scalar-relativistic ωB97M-V predicts that a neutral Cs atom interacting with a neutral Pb atom in vacuum (state: lowest found, energy reference: free atoms) (remark: not checked against measurements; lacks spin-orbit coupling, which matters here) has a pair interaction energy at an interatomic distance of 1.2 Å of 172.0 eV, a pair interaction energy at an interatomic distance of 1.3 Å of 117.4 eV, a pair interaction energy at an interatomic distance of 1.4 Å of 81.54 eV, a pair interaction energy at an interatomic distance of 1.5 Å of 57.29 eV, a pair interaction energy at an interatomic distance of 1.6 Å of 40.53 eV and a pair interaction energy at an interatomic distance of 1.8 Å of 20.41 eV.
scalar-relativistic PBE0 gives a neutral Mg atom interacting with a neutral Cd atom in vacuum (state: lowest found, energy reference: free atoms) (remark: not checked against measurements) a pair interaction energy at an interatomic distance of 1.1 Å of 66.45 eV, a pair interaction energy at an interatomic distance of 1.2 Å of 43.66 eV, a pair interaction energy at an interatomic distance of 1.3 Å of 29.48 eV, a pair interaction energy at an interatomic distance of 1.4 Å of 20.47 eV, a pair interaction energy at an interatomic distance of 1.5 Å of 14.58 eV and a pair interaction energy at an interatomic distance of 1.6 Å of 10.62 eV.